With DFT-PBEsol, we obtain for PdS2 (space group P-3m1) a DOS within ~0.2 eV of EF of 0.318 states/eV per atom and an average band velocity magnitude at EF of 4.276 10⁵ m/s. Calculations on NaCuB2Te4 (space group I422) with vdW-DF (remark: doubtful) yield a DOS within ~0.2 eV of EF of 0.091 states/eV per atom. Calculations on V6SiAs (space group Pm-3, No. 200) with DFT-PBE yield a DOS within ~0.2 eV of EF of 1.056 states/eV per atom. With rev-vdW-DF2, we obtain for NbTaO2S2 (space group Cm, No. 8) (+1.6% biaxial strain in the (100) plane) a DOS within ~0.2 eV of EF of 0.435 states/eV per atom. With LDA+SOC, we obtain for delta-NbN a DOS within ~0.2 eV of EF of 0.436 states/eV per atom and an average band velocity magnitude at EF of 8.896 10⁵ m/s. With DFT-PBEsol, we obtain for CaCu5-type Pt5Sr a DOS within ~0.2 eV of EF of 0.590 states/eV per atom. Calculations on Al3LiGd (space group I4mm, No. 107) (on the lattice of GdCuAl3) with PW91 yield a DOS within ~0.2 eV of EF of 0.298 states/eV per atom, a spin polarization near EF of -21.91 % and a maximum site-projected spin moment of 7.008 μ_B. With DFT-PBEsol, we obtain for Ga-II (space group I-43d, No. 220) (-1.6% uniaxial strain along [111]) a DOS within ~0.2 eV of EF of 0.393 states/eV per atom, a strain energy per atom of 0.070 meV per atom and a uniaxial stress (+ tensile, − compressive) of -0.184 GPa. Calculations on Ni2Co2Fe3Mn (space group Fmmm, No. 69) with DFT (LDA) yield a DOS within ~0.2 eV of EF of 1.161 states/eV per atom, a spin polarization near EF of -64.09 % and a maximum site-projected spin moment of 3.060 μ_B. With DFT-PBEsol, we obtain for GaRbOSe (space group Pmm2, No. 25) (on the lattice of KGaOSe) a DOS within ~0.2 eV of EF of 0.176 states/eV per atom and an average band velocity magnitude at EF of 3.958 10⁵ m/s. Calculations on a 2D slab of ZrVSe4 (+3.6% biaxial strain in its plane) with revPBE yield a DOS within ~0.2 eV of EF of 0.684 states/eV per atom, a spin polarization near EF of 87.04 %, a maximum site-projected spin moment of 1.551 μ_B, a strain energy per atom of 22.14 meV per atom and a mean in-plane stress (σxx + σyy)/2 (negative in compression) of 2.223 N/m. Calculations on PbAu4GeP4 (space group Amm2, No. 38) with DFT-PBEsol yield a DOS within ~0.2 eV of EF of 0.333 states/eV per atom.